Simulation summary

| Crystal | Case | Method | Remark | Result |
|---|---|---|---|---|
| the reaction RuO(chd)* → Ru(chd)* + O* on Ru(10-11) | chd: 1,3-cyclohexadiene | harmonic transition-state theory on r2SCAN+rVV10//rev-vdW-DF2 | the same calculation in rev-vdW-DF2 missed its lab check on barriers | log10(k$_{1}$/s⁻¹), forward step, T = 200 °C 7.9; log10(k$_{1}$/s⁻¹), forward step, T = 300 °C 8.9; log10(k$_{1}$/s⁻¹), forward step, T = 400 °C 9.6; common logarithm of the rate constant of the back reaction in s⁻¹ per site, at 300 °C and unit coverages 6.8 |
| the reaction CCCHCHCC* + O* → CCCHCCC* + OH* on Mo(321) | - | harmonic transition-state theory on r2SCAN+rVV10//rev-vdW-DF2 | the same calculation in rev-vdW-DF2 missed its lab check on barriers; a much lower path may exist | log10 of the forward reaction rate per site in s⁻¹ at unit coverages and 200 °C -8.1; log10 of the forward reaction rate per site in s⁻¹ at unit coverages and 300 °C -4.4; log10 of the forward reaction rate per site in s⁻¹ at unit coverages and 400 °C -1.8; common logarithm of the rate constant of the back reaction in s⁻¹ per site, at 300 °C and unit coverages 2.6 |
| reaction MoF$_{5}$* + SiH$_{3}$* → MoF$_{4}$* + SiH$_{3}$F* on the Si-terminated tetragonal MoSi$_{2}$(112) surface | - | harmonic transition-state theory on rev-vdW-DF2 | this method missed its lab check on barriers; no saddle, as the path falls straight to the products; further bonds break past the saddle | log10 of the forward reaction rate per site in s⁻¹ at unit coverages and 200 °C 6.8; log10 of the forward reaction rate per site in s⁻¹ at unit coverages and 300 °C 7.6; log10 of the forward reaction rate per site in s⁻¹ at unit coverages and 400 °C 8.2; common logarithm of the rate constant of the back reaction in s⁻¹ per site, at 300 °C and unit coverages 8.1 |
| reaction of adsorbed cyclo[CCCH$_{2}$CH$_{2}$CCHCH$_{2}$CH] with adsorbed O to adsorbed cyclo[CCCH$_{2}$CH$_{2}$CCCH$_{2}$CH] and OH on Rh(211) | - | harmonic transition-state theory on r2SCAN+rVV10//rev-vdW-DF2 | the same calculation in rev-vdW-DF2 missed its lab check on barriers; the slab's lower magnetic state isn't used | log10 of the forward reaction rate per site in s⁻¹ at unit coverages and 200 °C 0.0; log10 of the forward reaction rate per site in s⁻¹ at unit coverages and 300 °C 2.2; log10 of the forward reaction rate per site in s⁻¹ at unit coverages and 400 °C 3.9; common logarithm of the rate constant of the back reaction in s⁻¹ per site, at 300 °C and unit coverages -5.6 |